G₀W₀@r²SCAN (with r²SCAN's spin-orbit coupling added) predicts that AgCdAlTe3 (Cm) has a calculated min. direct gap (G0W0, incl. SOC) of 1.46 eV and a calculated difference between the direct and fundamental band gaps (G0W0+SOC) of 0.00 eV.
G₀W₀@r²SCAN (with r²SCAN's spin-orbit coupling added) gives Ca$_{2}$HfO$_{4}$ (Pbam) a calculated min. direct gap (G0W0, incl. SOC) of 6.27 eV and a calculated difference between the direct and fundamental band gaps (G0W0+SOC) of 0.00 eV.
G₀W₀@r²SCAN (with r²SCAN's spin-orbit coupling added) gives MgBe$_{4}$Te$_{5}$ (P3m1) a calculated min. direct gap (G0W0, incl. SOC) of 3.16 eV and a calculated difference between the direct and fundamental band gaps (G0W0+SOC) of 0.40 eV.
G₀W₀@r²SCAN (with r²SCAN's spin-orbit coupling added) predicts that Zr$_{3}$WN$_{6}$ (Ibca) has a calculated min. direct gap (G0W0, incl. SOC) of 1.43 eV and a calculated difference between the direct and fundamental band gaps (G0W0+SOC) of 0.03 eV.
G₀W₀@r²SCAN (with r²SCAN's spin-orbit coupling added) gives PbZrO3 (Pbam) a calculated min. direct gap (G0W0, incl. SOC) of 3.92 eV and a calculated difference between the direct and fundamental band gaps (G0W0+SOC) of 0.00 eV.
G₀W₀@r²SCAN (with r²SCAN's spin-orbit coupling added) gives CsBiHgSe$_{3}$ (Cmcm) a calculated min. direct gap (G0W0, incl. SOC) of 1.67 eV and a calculated difference between the direct and fundamental band gaps (G0W0+SOC) of 0.33 eV.
G₀W₀@r²SCAN (with r²SCAN's spin-orbit coupling added) gives Hg$_{2}$SiTe$_{4}$ (I$\bar{4}$) a calculated min. direct gap (G0W0, incl. SOC) of 1.14 eV and a calculated difference between the direct and fundamental band gaps (G0W0+SOC) of 0.00 eV.
G₀W₀@r²SCAN (with r²SCAN's spin-orbit coupling added) gives PbSb2O6-type calcium metaantimonate a calculated min. direct gap (G0W0, incl. SOC) of 5.93 eV and a calculated difference between the direct and fundamental band gaps (G0W0+SOC) of 0.33 eV.
G₀W₀@r²SCAN (with r²SCAN's spin-orbit coupling added) gives Sb(BF$_{4}$)F$_{4}$ (Cmcm) a calculated min. direct gap (G0W0, incl. SOC) of 10.08 eV and a calculated difference between the direct and fundamental band gaps (G0W0+SOC) of 0.00 eV.
G₀W₀@r²SCAN (with r²SCAN's spin-orbit coupling added) predicts that SrAu$_{2}$SnS$_{4}$ (I222) has a calculated min. direct gap (G0W0, incl. SOC) of 2.72 eV and a calculated difference between the direct and fundamental band gaps (G0W0+SOC) of 0.55 eV.
G₀W₀@r²SCAN (with r²SCAN's spin-orbit coupling added) predicts that Mg$_{3}$Ga$_{2}$Se$_{6}$ (P1) has a calculated min. direct gap (G0W0, incl. SOC) of 3.25 eV and a calculated difference between the direct and fundamental band gaps (G0W0+SOC) of 0.00 eV.
G₀W₀@r²SCAN (with r²SCAN's spin-orbit coupling added) predicts that zirconium(IV) molybdate (ZrMo$_{2}$O$_{8}$) (P$\bar{3}$m1) has a calculated min. direct gap (G0W0, incl. SOC) of 5.31 eV and a calculated difference between the direct and fundamental band gaps (G0W0+SOC) of 0.07 eV.